exchange reaction BCl₃(g) + SiH(CH₃)₃(g) → BHCl₂(g) + SiCl(CH₃)₃(g) by transition-state theory with Eckart tunneling on PBE0-D3(BJ)//ωB97X-D3(BJ) (remark: not checked against measurements) => log10 rate constant (cm3 molecule-1 s-1, 100 °C, high-P limit) -21.3, log10 rate constant (cm3 molecule-1 s-1, 200 °C, high-P limit) -19.8, log10 rate constant (cm3 molecule-1 s-1, 300 °C, high-P limit) -18.8, log10 rate constant (cm3 molecule-1 s-1, 400 °C, high-P limit) -18.1
otherwise H-covered 4H-SiC(11-20), reaction H(g) + NH2* → NH* + H2(g) (abstraction by a radical) at a surface Si atom, a neighbouring C bears H, 1.07 nm² cell by transition-state theory on r2SCAN+rVV10 (remark: this method missed its lab check on barriers) => log rate (base 10, s⁻¹ per free site) with the gas at 1 Torr as the initial state, at 1100 °C 4.0, log rate (base 10, s⁻¹ per free site) with the gas at 1 Torr as the initial state, at 1350 °C 4.2, log rate (base 10, s⁻¹ per free site) with the gas at 1 Torr as the initial state, at 1600 °C 4.3